First-principles data

We ran r2SCAN+rVV10 on AuBr (space group P42/ncm) (no spin) and found that its theoretical E$_{gap}$ is 1.79 eV.
We ran DFT-r2SCAN on orthorhombic InGe$_{3}$N$_{5}$ (space group P2$_{1}$2$_{1}$2$_{1}$, No. 19) and found that its theoretical E$_{gap}$ is 2.08 eV.